| formula | symmetry | system | functional | remark | electron-wind coefficient K = Z*_wind ρ for current along the jump (negative for a push along the electron flow) [micro-ohm cm] |
|---|---|---|---|---|---|
| TiSi2 | Fddd | migration of a lattice Si atom into a neighboring V_Si site, jump vector 0.5a + -0.18b + 0c, length 2.79 Å, where a is the shortest and c the longest cell edge | PBEsol + a wind-force scattering model | the same calculation in r2SCAN missed its lab check; its sign is often wrong in transition metals | -273 |
| Nb | Im-3m | migration of a lattice Nb atom into a neighboring V_Nb site, 2.86 Å hop along (0.5, 0.5, 0.5) in fractional coordinates | RPBE + a wind-force scattering model | the same calculation in r2SCAN missed its lab check; its sign is often wrong in transition metals | 122 |
| Al | Fm-3m | impurity-diffusion jump of one cobalt atom into a neighboring aluminum vacancy, 2.83 Å hop along (0, 0.5, 0.5) in fractional coordinates | PBEsol + a wind-force scattering model | the same calculation in r2SCAN missed its lab check; the functionals differ widely | -663 |
| Ta | Im-3m | impurity-diffusion jump of one hafnium atom into a neighboring tantalum vacancy, 2.86 Å hop along (0.5, 0.5, 0.5) in fractional coordinates | LAK + a wind-force scattering model | the same calculation in r2SCAN missed its lab check; its sign is often wrong in transition metals | 35 |
| Au | Fm-3m | impurity-diffusion jump of one iridium atom into a neighboring gold vacancy, 2.92 Å hop along (0, 0.5, 0.5) in fractional coordinates | PBEsol + a wind-force scattering model | the same calculation in r2SCAN missed its lab check; may depend on the cell's size | -369 |
| PdSi | Pnma | jump of one host Si atom into a neighboring Si vacancy, 3.61 Å jump with fractional vector 0.15, -0.5, -0.5 | LAK + a wind-force scattering model | the same calculation in r2SCAN missed its lab check; its sign is often wrong in transition metals | -155 |
| Rh | Fm-3m | impurity-diffusion jump of one hafnium atom into a neighboring rhodium vacancy, 2.69 Å hop along (0, 0.5, 0.5) in fractional coordinates | PBEsol + a wind-force scattering model | the same calculation in r2SCAN missed its lab check; its sign is often wrong in transition metals | 68 |
| Ru | P63/mmc | impurity-diffusion jump of one copper atom into a neighboring ruthenium vacancy, 2.64 Å hop along (0.33, 0.67, 0.5) in fractional coordinates | LAK + a wind-force scattering model | the same calculation in r2SCAN missed its lab check; the calculated sign isn't robust; its sign is often wrong in transition metals | 20 |
| W | Im-3m | jump of one solute Ta atom into a neighboring W vacancy, 2.74 Å jump with fractional vector 0.5, 0.5, 0.5 | LAK + a wind-force scattering model | the same calculation in r2SCAN missed its lab check; its sign is often wrong in transition metals | 42 |
| Ta2Si | I4/mcm | migration of a lattice Si atom into a neighboring V_Si site, 2.53 Å hop along (0, 0, 0.5) in fractional coordinates | LAK + a wind-force scattering model | the same calculation in r2SCAN missed its lab check; the calculated sign isn't robust; its sign is often wrong in transition metals | 13 |
| Ag | Fm-3m | impurity-diffusion jump of one iridium atom into a neighboring silver vacancy, 2.9 Å hop along (0, 0.5, 0.5) in fractional coordinates | LAK + a wind-force scattering model | the same calculation in r2SCAN missed its lab check | -547 |
| Mo | Im-3m | impurity-diffusion jump of one rhodium atom into a neighboring molybdenum vacancy, 2.73 Å hop along (0.5, 0.5, 0.5) in fractional coordinates | LAK + a wind-force scattering model | the same calculation in r2SCAN missed its lab check; its sign is often wrong in transition metals | -247 |
| NiAl | Pm-3m | migration of a lattice Al atom into a neighboring V_Al site, 2.86 Å hop along (1, 0, 0) in fractional coordinates | r2SCAN + a wind-force scattering model | this method missed its lab check; the calculated sign isn't robust; its sign is often wrong in transition metals | 25 |
| MoSi2 | I4/mmm | migration of a lattice Si atom into a neighboring V_Si site, 2.63 Å hop along (-0.5, -0.5, -0.17) in fractional coordinates | LAK + a wind-force scattering model | the same calculation in r2SCAN missed its lab check; the scattering model may not suit this case; may be far off, as the crystal has few carriers; its sign is often wrong in transition metals | 45 |
| Hf2Si | I4/mcm | migration of a lattice Hf atom into a neighboring V_Hf site, 3.3 Å hop along (-0.31, 0, -0.5) in fractional coordinates | RPBE + a wind-force scattering model | the same calculation in r2SCAN missed its lab check; its sign is often wrong in transition metals | -85 |
| HfAl | Cmcm | jump of one host Hf atom into a neighboring Hf vacancy, 3.25 Å jump with fractional vector 1, 0, 0 | LAK + a wind-force scattering model | the same calculation in r2SCAN missed its lab check; its sign is often wrong in transition metals | 48 |
| Ni2Al3 | P-3m1 | migration of a lattice Al atom into a neighboring V_Al site, migration path within the Al 2d sublattice, length 2.73 Å, fractional vector [0.33, 0.67, -0.3] | RPBE + a wind-force scattering model | the same calculation in r2SCAN missed its lab check; its sign is often wrong in transition metals | -133 |
| Cu | Fm-3m | impurity-diffusion jump of one rhodium atom into a neighboring copper vacancy, 2.53 Å hop along (0, 0.5, 0.5) in fractional coordinates | PBEsol + a wind-force scattering model | the same calculation in r2SCAN missed its lab check | -353 |
| Ir | Fm-3m | impurity-diffusion jump of one cobalt atom into a neighboring iridium vacancy, 2.72 Å hop along (0, 0.5, 0.5) in fractional coordinates | r2SCAN + a wind-force scattering model | this method missed its lab check; the saddle point is unconfirmed; rough, as its electronic state may switch along the path; its sign is often wrong in transition metals | 40 |
| Al2Ti | Cmmm | migration of a lattice Ti atom into a neighboring V_Ti site, 3.92 Å hop, jump vector (1, 0, 0) in fractional coordinates, a < b | RPBE + a wind-force scattering model | the same calculation in r2SCAN missed its lab check; its sign is often wrong in transition metals | -235 |
| Pd2Al3 | P-3m1 | migration of a lattice Al atom into a neighboring V_Al site, Al(1a) → Al(2d) jump, d = 3.05 Å, fractional displacement (0.33, 0.67, -0.35) | RPBE + a wind-force scattering model | the same calculation in r2SCAN missed its lab check; its sign is often wrong in transition metals | -91 |
| CaSi | Cmcm | migration of a lattice Si atom into a neighboring V_Si site, 3.9 Å hop along (0, 0, -1) in fractional coordinates | PBEsol + a wind-force scattering model | the same calculation in r2SCAN missed its lab check | -310 |
| ZrSi2 | Cmcm | migration of a lattice Zr atom into a neighboring V_Zr site, 3.64 Å hop along (0, -0.21, -0.5) in fractional coordinates | RPBE + a wind-force scattering model | the same calculation in r2SCAN missed its lab check; another atom leaves its site on the way; its sign is often wrong in transition metals | 148 |
| ScSi | Cmcm | migration of a lattice Si atom into a neighboring V_Si site, 2.43 Å hop along (0, -0.16, -0.5) in fractional coordinates | RPBE + a wind-force scattering model | the same calculation in r2SCAN missed its lab check; not relaxed in its magnetic state; its sign is often wrong in transition metals | 134 |
| Nb3Al | Pm-3n | migration of a lattice Nb atom into a neighboring V_Nb site, 2.59 Å hop along (0.5, 0, 0) in fractional coordinates | r2SCAN + a wind-force scattering model | this method missed its lab check; the lattice has imaginary phonons in one or more functionals; the calculated sign isn't robust; its sign is often wrong in transition metals | -37 |
| Mo3Al | Pm-3n | migration of a lattice Al atom into a neighboring V_Al site, 4.28 Å hop along (0.5, 0.5, 0.5) in fractional coordinates | RPBE + a wind-force scattering model | the same calculation in r2SCAN missed its lab check; the scattering model may not suit this case; its sign is often wrong in transition metals | 145 |
| Os2Al3 | I4/mmm | migration of a lattice Os atom into a neighboring V_Os site, 3.11 Å hop along (0, -1, 0) in fractional coordinates | r2SCAN + a wind-force scattering model | this method missed its lab check; its sign is often wrong in transition metals | -518 |
| HfSi2 | Cmcm | migration of a lattice Si atom into a neighboring V_Si site, Si(4c) → Si(4c) jump between equivalent sites, d = 2.58 Å, fractional displacement (-0.5, 0, -0.5), site with nearest neighbor Si at 2.58 Å | RPBE + a wind-force scattering model | the same calculation in r2SCAN missed its lab check; its sign is often wrong in transition metals | -151 |
| CuAl | C2/m | migration of a lattice Al atom into a neighboring V_Al site, migration path starting at Al on 2d and ending at Al on 4i, where the closest neighbor is Cu, 2.43 Å away, path vector 0.16a + -0.5b + -0.04c with β = 125°, length 2.87 Å | LAK + a wind-force scattering model | the same calculation in r2SCAN missed its lab check | -90 |
| Ni5Al3 | Cmmm | migration of a lattice Ni atom into a neighboring V_Ni site, atom moves 2.64 Å from the 4e to the 4h nickel site, a shift of (0.03, -0.25, 0.5) in direct coordinates, axes chosen with a shorter than b | LAK + a wind-force scattering model | the same calculation in r2SCAN missed its lab check; its sign is often wrong in transition metals | -55 |
| Al5Mo | R-3c | migration of a lattice Al atom into a neighboring V_Al site, 2.71 Å hop from the 12c to the 18e Wyckoff position of Al, displacement (0.34, 0, 0.08) in fractional coordinates | RPBE + a wind-force scattering model | the same calculation in r2SCAN missed its lab check; the calculated sign isn't robust; its sign is often wrong in transition metals | -14 |
| AuAl2 | Fm-3m | migration of a lattice Au atom into a neighboring V_Au site, 4.25 Å hop along (0, 0.5, 0.5) in fractional coordinates | LAK + a wind-force scattering model | the same calculation in r2SCAN missed its lab check | -252 |